First-principles data

Compound & Symmetry & Case & Method & Remark & Electron affinity χ [eV] \\
\hline
Sb$_4$SSe$_2$Te$_3$ & - & neutral selenium monovacancy (V$_\text{Se}$) (3-fold site) in a sheet, cell size N$_{atoms}$ = 20 & DFT (LDA) & doubtful & 4.41 \\
In2Al3P4As & Imm2 & (100) surface, 8.0 Å film & DFT-PBEsol & - & 4.23 \\